Computed values

Cl2/TiN(111) (Ti-terminated, clean), coverage 1.08 per nm², reacted: split into 2 × Cl (on Ti), 1 Cl-Cl bond opened / rev-vdW-DF2 / shortest bond from adsorbate Cl to surface Ti 2.50 Å
WCl5 adsorbed on the clean C54 TiSi2(001) surface, coverage 0.64 per nm², intact / rev-vdW-DF2 (remark: the thin slab distorts; the surface is metastable, as it has a lower form; at best metastable, as a reacted form is lower in r2SCAN+rVV10) / shortest bond from adsorbate Cl to surface Ti 2.35 Å
SiMe3Cl adsorbed on bare tetragonal SrTiO3(001), TiO2-ended, coverage 0.83 per nm², intact / r²SCAN+rVV10 (remark: the real surface's reconstruction is left out; at best metastable, as a reacted form is lower in r2SCAN+rVV10) / shortest bond from adsorbate Cl to surface Ti 2.70 Å / largest change in Si-Cl bond length on adsorption 0.042 Å / largest change in Si-C bond length on adsorption -0.014 Å